Simulation summary

Formula; System; Functional; Remark; Result
clean, stepped (001) surface of silicon (2×1, SB steps, rebonded edge); reaction NH3(g) → NH2* + H* (dissociative adsorption) at two neighbouring rebonded atoms at a step's foot (bare Si and bare Si), surface supercell of 4.73 nm²; HSE06-D3(BJ)//r2SCAN+rVV10; "not checked against measurements; other bonds change too; the steps were kept buckled, though a level form with spins is lower in some methods"; "adsorption energy before reaction (negative if bound) -1.73 eV; reaction energy relative to the separated reactants -2.48 eV"
silanol-terminated SiO2(101) in the α-cristobalite structure, αOH = 4.9 OH/nm² (single silanols only); "reaction O-Sn(NMe2)3* + OH → O-Sn(NMe2)2(OH)* + NMe2 (ligand's substitution by a radical; following O-H* + Sn(NMe2)4 → O-Sn(NMe2)3* + HNMe2; the grafted Sn is bonded to one O of the surface), surface supercell of 1.63 nm²"; ωB97M-V//r2SCAN+rVV10; "not checked against measurements; an electron probably moves on adsorption; the surface has already gained unpaired spins"; adsorption energy before reaction (negative if bound) -1.97 eV